First-principles data

Crystal & Symmetry & Case & Functional & Remark & Formation energy [eV] \\
\hline
Sb$_{4}$SeTe$_{5}$ & #44 & neutral Te antisite on the Sb site (Te$_{\mathrm{Sb}}$) (site 4 of 4), 30-atom cell, from the pure elements & DFT (PBEsol) & - & -0.2 \\
Cs$_{3}$H$_{2}$F & #164 & neutral H vacancy (V$_{\mathrm{H}}$), 24-atom cell, from the pure elements & HSE06 hybrid DFT & doubtful: it includes the strain energy of another functional's geometry & 0.9 \\